DFT results

INaNiO₆ (No. 149), (112̄0) surface plane, film thickness 9.9 Å; r2SCAN+rVV10; largest local spin magnetic moment μ_spin: 0.856 Bohr magnetons
B₂CoFe₂ (No. 127), (101) surface plane, film thickness 6.3 Å; PBEsol; near-Fermi-level density of states (DOS, window half-width ≈ 0.2 eV): 0.909 states/eV per atom; near-E_F spin polarization: -37.36 %; largest local spin magnetic moment μ_spin: 2.194 Bohr magnetons
MgCdZn2O4 (I-4m2), (100) surface, 11.1 Å film; PBEsol; E_surf: 0.6 J m-2
SnPbCd8Se2Te8 (Cmmm); PET-MAD-S 1.6 (machine-learned potential); formation enthalpy: -0.4 eV atom⁻¹
LiSrBi (P4/nmm), (100) surface, 7.2 Å film; r2SCAN; EA: 2.4 eV
TiVGe (I4/mmm), neutral Ti-on-Ge antisite, 30-atom cell, from the pure elements; PBEsol; formation energy E_f: 3.5 eV
CaNiN (P42/mmc), C substituting for N, 1 in 8; PBEsol; near-Fermi-level density of states (DOS, window half-width ≈ 0.4 eV): 0.452 states/eV per atom
AgGa₂LaRh (No. 129), (100) surface plane, film thickness 4.3 Å; PET-OMAD-S (machine-learned potential); E_surf: 1.0 J m-2
Co₅Cu₁₀Ni (No. 38); r2SCAN; formation enthalpy: 0.1 eV atom⁻¹
Sr6Si2SO (C2/m); vdW-DF; directionally averaged hole effective mass (harmonic mean): 0.226 m0
tetragonal IrV, (101) surface plane, film thickness 8.7 Å; r2SCAN; near-Fermi-level density of states (DOS, window half-width ≈ 0.2 eV): 0.796 states/eV per atom
Al₃As₄Ga₅P₄ (No. 2); HSE06 (remark: doubtful: this method may have relaxed the cell to another structure than the given one); volume: 19 A^3/atom
Bi2Te3, sheet; LDA; EA: 4.4 eV
γ-titanium aluminide (No. 123), Co incorporated on the Al sublattice (Co_Al), site fraction 1/16; PBEsol; substitution energy E_sub: 0.5 eV
Cr₃N₂, (0001) slab, ~7 Å thick, outermost N replaced by C; HSE03; near-Fermi-level density of states (DOS, window half-width ≈ 0.2 eV): 0.560 states/eV per atom
Pb₅S₆Sn (No. 10), (110) surface plane, film thickness 10.8 Å; LDA; EA: 4.3 eV
NbNi2Si2 (I4/mmm), neutral Nb-on-Ni antisite, 25-atom cell, from the pure elements; PET-OMat-S (machine-learned potential); formation energy E_f: 2.6 eV
FeS₆Ta₂ (No. 12), two-dimensional (2D) nanosheet, 2-layer stack; HSE06; largest local spin magnetic moment μ_spin: 2.526 Bohr magnetons
Al₆AuBa (No. 123), neutral Ba on the Al site (Ba_Al) (5-fold site), supercell size: 32 atoms, reference: pure elements; r2SCAN+SOC; formation energy E_f: 1.7 eV
CuHf₅Sb₃ (No. 193), Bi incorporated on the Sb sublattice (Bi_Sb), site fraction 1/12; BEEF-vdW; near-Fermi-level density of states (DOS, window half-width ≈ 0.4 eV): 0.572 states/eV per atom
AsO₃Sr (No. 12); LAK (remark: doubtful); directionally averaged hole effective mass (harmonic mean): 0.663 m0
AsCa₂K₂P (No. 99), Ge incorporated on the As sublattice (Ge_As), site fraction 1/4; r2SCAN; substitution energy E_sub: 2.7 eV
PSbSnZn (No. 9); PBEsol; formation enthalpy: -0.1 eV atom⁻¹
Pb2CdS3 (Imm2), (100) surface, 4.2 Å film; HSE06; VBM depth below vacuum: 5.6 eV